Q: What does r²SCAN+rVV10 give for AuZn (110) (Pm3̄m) on a BeO (112̄0) (P6₃mc) substrate (remark: this method failed a lab check: work of separation)?
A: The ideal work of separation is 0.44 J m⁻².

Q: What does r2SCAN give for ZrO₂ with a Pd₃Ir overlayer (remark: a learned potential made the glass)?
A: The Φ_m,vac (separated metal slab) is 4.752 eV and the unrelaxed interfacial separation energy per unit area is 1.285 J m⁻².